Computed values

Task: estimate the HSE06 result for MnGa2Al6 (space group P-62m) (-2% [0001] uniaxial strain).
Answer: calculated band gap 0.0 eV